crystal & space group & case & method & remark & result \\
\hline
GdPdSb2 & P4/nmm & - & r2SCAN & - & net magnetization 0.00 μ_B/atom \\
ZnTe:P (N_P = 10^16.9 cm⁻³, T$_{growth}$ = 400 °C, anion share = 0.3) & - & - & VASP (PBEsol) & an upper limit & log10 of the compensating charge density in e/cm³ 12 \\
tetragonal O10 P2 Ta1 V1 & P4/n, tetragonal & - & r2SCAN & - & net magnetization 0.00 μ_B/atom \\
monoclinic Ni2 Rh1 Zn2 & C2/m, monoclinic & - & r2SCAN & - & density 9.59 g/cm³; E$_{coh}$ per atom 3.69 eV/atom; DOS at the Fermi level 0.705 per eV per atom \\
RbGeBr3 & Cc & interstitial H & the study of a defect in HSE06 (on r2SCAN+rVV10's structures) & - & donor level below the CBM (HSE06) 1.60 eV; acceptor transition level of the defect above the valence band maximum (HSE06) 0.41 eV; HSE06 energy separation between the deepest defect level and the nearest band edge 0.41 eV \\
monoclinic Ag2 O5 Si2 & P2$_{1}$, monoclinic & - & r2SCAN & - & net magnetization 0.00 μ_B/atom \\
orthorhombic La1 Lu1 S3 & Pnma, orthorhombic & H$_{\mathrm{i}}$ defect & r2SCAN, against HSE06's band edges & - & depth of the hydrogen interstitial donor level below the conduction band edge 1.48 eV; acceptor CTL w.r.t. VBM 1.90 eV; depth of the defect's deepest level from the nearer band edge 1.48 eV \\
RbScTe2 & R-3m & - & r2SCAN+rVV10 & - & density 4.76 g/cm³; energy relative to competing phases -58 meV atom⁻¹; E$_{coh}$ per atom 3.99 eV/atom \\